Calculated properties

ordered Mg$_{0.75}$Cd$_{0.25}$Te (P-43m), $\mathrm{Rh_{Mg}}$ center, chemically ordered alloy by DD-RSH-CAM → distance between Rh and its nearest neighbor Te in the +1 charge state 2.64 Å, Δr(Rh) from the lattice site, q = +1 0.01 Å, distance between Rh and its nearest neighbor Te in the 0 charge state 2.72 Å, Δr(Rh) from the lattice site, q = 0 0.01 Å, distance between Rh and its nearest neighbor Te in the -1 charge state 2.73 Å, Δr(Rh) from the lattice site, q = -1 0.28 Å